Ti5Si3 (P63/mcm), Zr migration by the vacancy mechanism, on Ti's site, paired with a vacancy of Ti by RPBE on r2SCAN geometries (remark: not checked against measurements; a structure wasn't relaxed in its final electronic state; activation energies built on it missed their lab check) => migration barrier (along [001]) 2.75 eV, upper bound on the migration barrier (in all three dimensions) 3.48 eV, top of the highest hop in which the guest moves (above the lowest guest-vacancy pair) 2.58 eV
trigonal divanadium nitride (V2N) (P-31m), C at a vacancy trap on the V sublattice, 6-fold V-coordinated C, matrix N moved away from the lattice positions by r²SCAN => shortest C-V distance 1.94 Å, distance of C from the nearest ideal V site (an occupied one) 1.87 Å, distance of C from the nearest vacated N site 2.1 Å, distance of C from the nearest vacated V site 3.6 Å
wurtzite beryllium oxide, boron dopant on a beryllium site complexed with a boron dopant on a beryllium site, minimum-energy configuration at every charge state by HSE (remark: the pair may not be bound; its two charges lie on unlike sites or axes; not checked against measurements) => transition level above the valence band top at a hydrostatic volume change of -1.5% (+2/0) 6.118 eV, transition level above the valence band top at a hydrostatic volume change of +1.5% (+2/0) 5.995 eV, transition level above the valence band top at -2% biaxial strain in the (001) plane (+2/0) 6.191 eV, transition level above the valence band top at +2% biaxial strain in the (001) plane (+2/0) 5.808 eV, transition level above the valence band top at -1% strain under uniaxial stress along [100] in the most favourable orientation (+2/0) 6.034 eV, transition level above the valence band top at +1% strain under uniaxial stress along [100] in the most favourable orientation (+2/0) 5.935 eV
the transition state of the gas-phase protolysis Cu(acac)2 + HN(CH3)2 → Cu(N(CH3)2)(acac) + Hacac, doublet path; Hacac: acetylacetone (enol), acac: acetylacetonate by ωB97X-D3(BJ) => magnitude of the imaginary frequency 66 cm-1, total Hirshfeld charge on the first reactant's atoms 0.02 e, net spin population on the first reactant's atoms 0.60
amorphous Ga-Zn-O with Ga:Zn = 5:1, Ga atom (bonded to 5 O at 1.87 to 1.97 Å), pristine structure from quench run 3 by r2SCAN with semicore states (remark: such values missed their lab check; a learned potential made the glass; the sign means little, as η is near 1) => quadrupole coupling C_Q of ⁷¹Ga 9.6 MHz
amorphous In-Zn-O with In:Zn = 1:1, O atom (bonded to 3 In; to 4 In without the defect; 3.93 Å from the defect) at interstitial H (charge -1; as H on metal; nearest metals In at 1.9 Å, In at 2.0 Å, In at 2.6 Å, In at 3.2 Å and In at 3.5 Å) by r²SCAN (remark: such values missed their lab check; a learned potential made the glass; usually not the lowest form at this charge) => quadrupole coupling C_Q of ¹⁷O 3.23 MHz, field-gradient asymmetry η 0.71
MoN (Pnma), Y migration by the vacancy mechanism, on Mo's site, paired with a vacancy of Mo, axes b < c < a by r²SCAN (remark: a structure wasn't relaxed in its final electronic state) => Bader charge of Y (in the lowest state) 1.90 e, magnetic moment of Y (in the lowest state) 0 μB, relaxation volume (in the lowest state) 2.8 Å³, shortest Y-N distance (in the lowest state) 2.21 Å, shortest Y-Mo distance (in the lowest state) 2.84 Å
an O vacancy with added F near the interface of orthorhombic HfO2(100) on amorphous SiO2, 0.7 Å into the orthorhombic HfO2 from interface 1 by HISS (remark: one site in one model; shallow levels aren't counted) => stable charge with the Fermi level at the VBM of orthorhombic HfO2 1 e, stable charge with the Fermi level at the CBM of orthorhombic HfO2 -1 e